Calculated properties

* clean Mo(110) surface after addition of 3.6 N/nm², recoil ejection of MoN from the surface, kick along the outward normal to the group MoN as a whole with ligands that it shared with its neighbours, which has 10 Mo-Mo and 2 N-Mo bonds to the surface and whose Mo lies 1.08 Å below the highest atom, 0.84 nm² cell at 0 K: DFT (r2SCAN) average Mo–Mo bond distance to the substrate before the kick 2.89 angstrom, mean N–Mo anchoring bond length, pre-kick 2.06 angstrom, Mo–N distance inside the group before the recoil kick 1.96 angstrom, Q_Bader(group) before recoil -0.81 e, pre-recoil Bader charge QB of the Mo that receives the kick 0.34 e, mean Bader charge ⟨q_Mo⟩ of its bonding partners before the recoil 0.14 e
* bare Rh(111) surface, surface Rh atom (bonded to 9 Rh, and to Cl and Si of the adsorbate; 0.1 Å above the adsorbate-free surface's top heavy atom) beside the adsorbed product of the step SiCl4 → SiCl3* + Cl*, coverage 1.01 per nm²: r²SCAN on r²SCAN+rVV10 geometries (remark: the product may have lower forms) ground-state QTAIM charge of Rh 0.06 e, Bader charge of Rh with the core hole (hole charge included) -0.06 e
* 3C-SiC (space group No. 216), phosphorus at the silicon position neighboring interstitial hydrogen, 3C polytype, charge 0, C3v symmetry: RPBE at r²SCAN's lattice (remark: the defect has a further local mode, which wasn't calculated) P–H bond length at the defect 1.757 angstrom
* CH3CH2OH adsorbed on CO-precovered Ir(111) with 7.8 CO per nm², 1.03 nm² cell: rev-vdW-DF2 (remark: this method missed its lab check on clean surfaces; the layer rearranges into a higher form than its reference, and a lower one may exist) E_ads (negative if bound) -0.55 eV, change in adsorption energy relative to the clean surface (positive = weaker binding) 0.23 eV
* RuCl2(CO)3* + AlH3* → RuCl(CO)3* + AlH3Cl* step on the (110) surface of RuAl with mixed Al/Ru termination: r²SCAN+rVV10//rev-vdW-DF2 (remark: the same calculation in rev-vdW-DF2 missed its lab check; a much lower path may exist; the path's real top is probably higher; only an estimate, as no saddle converged; the slab's lower magnetic state isn't used) activation energy Ea (reference: reactants adsorbed separately) 2.57 eV
* α-Bi2Se3, germanium at the selenium position, on the 6c site with 3 Bi neighbours at a mean 2.85 Å: r²SCAN+rVV10 (remark: this charge state isn't settled) Ge–Bi nearest-neighbour bond length for charge -1 2.82 angstrom, off-center displacement of Ge (charge state -1) 0.36 angstrom, Ge–Bi nearest-neighbour bond length for charge -2 2.83 angstrom, off-center displacement of Ge (charge state -2) 0.43 angstrom
* the product complex of the gas-phase ligand exchange TaHF4 + SiH4 → TaH2F3 + SiH3F, singlet: r²SCAN-D4//ωB97X-D3(BJ) (remark: not checked against measurements) ΔH_298 with respect to the isolated reactants 39.7 kJ mol⁻¹
* NiSi(010) (clean surface, Pnma indexing, b = shortest axis), surface Si atom (bonded to 4 Ni and Si, and to C of the adsorbate; 0.2 Å above the adsorbate-free surface's top heavy atom) beside intact adsorbed HCHO, coverage 0.89 per nm²: r²SCAN ΔSCF on r²SCAN+rVV10 geometries (remark: its lab check passed, but had no case like this; the thin slab distorts; the surface is metastable, as it has a lower form) Si 2p3/2 binding energy (referenced to the Fermi level, calibrated to one measured line) 99.22 eV, XPS chemical shift of Si 2p3/2 from the substrate component -0.34 eV, Si 2p3/2 initial-state shift vs. the substrate line -0.43 eV, Si 2p3/2 final-state shift vs. the substrate line 0.09 eV
* thermal ALD cycle Co2(CO)8 → purge → SiH2Cl2 → purge for CoSi on the Co/Si-terminated (100) surface of CoSi, doses: 10 Pa for 2 s then 100 Pa for 10 s, with 5 s purges: a mean-field microkinetic model on optB88-vdW//rev-vdW-DF2 (worse than guessing on published processes) (remark: this model missed its lab check; growth from the precursor alone may be false; the model has no sink for the precursor's carbon, so any that stays limits growth; some by-products' volatility is assumed; self-limited growth, off the film's composition, with solid SiO2 favoured) net per-cycle Si growth at 100 °C 2.5 atoms/nm²
* amorphous 1:1:2 indium-gallium-zinc oxide, O atom (bonded to 2 In and 2 Zn; 2.46 Å from the defect) at an O vacancy with one H 2.1 Å away (charge -1; as H on metal; the missing O was bonded to 1 Ga and 3 Zn; the metals nearest to the vacant site are Ga at 1.5 Å, Zn at 1.7 Å, Zn at 1.8 Å, Zn at 2.0 Å and Zn at 3.3 Å): DFT (r2SCAN) (remark: such values missed their lab check; a learned potential made the glass; it may ionize in a larger cell; metals trap two of the electrons, and in HSE06 such forms are almost never as stable as charge +1) ¹⁷O quadrupole coupling constant (C_Q) 1.89 MHz, ηQ 0.61
* B1 MgO, gallium at the magnesium position neighboring lithium at the magnesium position, charge 0, atom: Ga with 6 O at 1.99 to 2.08 Å, part of the defect: HSE06 ΔSCF on r²SCAN geometries (remark: such values missed their lab check, which had only other elements) Ga 2p core-level binding energy shift relative to substitutional Ga on the Mg site in charge state +1 -0.44 eV
* gaseous Se(NH2)2, name: diamidoselenium: binary-encounter-Bethe (BEB) theory on G0W0 levels//ωB97X-D3(BJ) (remark: not checked against measurements) electron-impact total ionization cross section (TICS) at 10 eV 0.281 Å², electron-impact total ionization cross section (TICS) at 12 eV 1.04 Å², electron-impact total ionization cross section (TICS) at 15 eV 2.39 Å², electron-impact total ionization cross section (TICS) at 20 eV 4.53 Å², electron-impact total ionization cross section (TICS) at 30 eV 7.49 Å², electron-impact total ionization cross section (TICS) at 50 eV 9.77 Å²